DFT results

According to r2SCAN meta-GGA, PbZnP2O7 (P2_1/c) has a theoretical direct band gap of 4.93 eV and a theoretical band gap with SOC of 4.43 eV.